First-principles data

Task: estimate the r2SCAN with HSE06 band edges result for the GaP(110)–YPt₂ interface (remark: this method failed its lab check).
Answer: Ec − EF at the interface 1.22 eV and EF − Ev at the interface 1.02 eV

Task: estimate the r2SCAN+rVV10 with HSE06 band edges result for BaTe₃(100) with a Ta(110) overlayer (remark: this method failed a lab check: a barrier's change between two metals on one substrate).
Answer: Ec − EF at the interface 1.07 eV and EF − Ev at the interface 0.31 eV

Q: What does r2SCAN+rVV10 give for the PbZrO₃(001)/ZnTe(100) interface?
A: The work of separation per unit area is 1.01 J/m2, the minimum interfacial distance is 1.91 angstrom and the interface dipole Δ is -1.00 eV.

Q: What does r2SCAN+rVV10 give for the Cr(100)/Ni₃P(110) interface?
A: The work of separation per unit area is 3.61 J/m2, the minimum interfacial distance is 2.37 angstrom and the ΔΦ (Cr relative to Ni₃P) is -1.07 eV.

Task: estimate the r2SCAN+rVV10 result for the In(101)/HfSe₂ monolayer contact.
Answer: Wad (unrelaxed) 0.470 J/m2, interlayer distance 3.078 angstrom, contact work function 3.919 eV and vacuum-level shift ΔE_vac upon sheet adsorption 0.942 eV

Q: What does a dielectric-dependent hybrid+SOC give for the LaAlO₃–CaTiO₃ heterointerface, (001) orientation, at the in-plane lattice constant of CaTiO₃?
A: The barrier height for holes going from LaAlO₃ to CaTiO₃ is -0.091 eV, the theoretical energy gap of LaAlO₃ is 5.590 eV and the theoretical energy gap of CaTiO₃ is 3.919 eV.

Q: What does r2SCAN+rVV10 with HSE06 band edges give for PbF₂(111) on a DyCl₃(010) substrate (remark: 4f levels left out)?
A: The barrier height for holes going from PbF₂ to DyCl₃ is 0.34 eV.

Task: estimate the r2SCAN+rVV10 with HSE06 band edges result for GeS(001) with a LaSn₃(100) overlayer (remark: this method failed a lab check: a barrier's change between two metals on one substrate).
Answer: Ec − EF at the interface 0.80 eV and EF − Ev at the interface 0.89 eV